Calculated properties

Crystal, Symmetry, Functional, Mean atomic volume [A^3/atom]
scandium gallium aluminum nitride ScGaAl2N4, P4mm, SevenNet-l3i5+D3(BJ) (machine-learned potential), 9